Calculated properties

## CuCd5 in Cmmm
PBEsol results
cell volume per atom: 19 A^3/atom

## Sn2TiMnY in I-4m2
PBEsol results
remark: doubtful
net magnetic moment μ: 0.3 Bohr magnetons per atom

## CoMo2Ni3GeSi5 in P4mm
MACE-MPA-0 (machine-learned potential) results
cell volume per atom: 13 A^3/atom

## GaCr2 in I4/mcm
vdW-DF3-opt2 results
density of states within about 0.2 eV of the Fermi energy: 1.056 states/eV per atom